PBEsol at r2SCAN's lattice run on alpha-quartz silicon dioxide, (N_{O} + P_{Si}) complex, C1 geometry, q = +1 finished: average P–O bond length over 3 bonds to the defect P = 1.549 angstrom, N-P bond distance at the defect site = 1.609 angstrom